Simulation summary

Compound  Symmetry  Method  ΔE$_{f}$ [eV per atom]
Ca2AsI  R-3m  r2SCAN+rVV10  -1.65